Calculated properties

crystal	space group	case	method	remark	density of states within about 0.4 eV of the Fermi level [states/eV per atom]
cubic In₃YN₄	Pm3̄m, #221	-	LAK	doubtful: the average over energy may be far from the value at the Fermi level itself, and can even change the other way	0.060
monoclinic InZr₄N	P2/m, #10	Zrᵢ×, 24 atoms per supercell	HSE06	doubtful: the average over energy may be far from the value at the Fermi level itself, and can even change the other way	0.554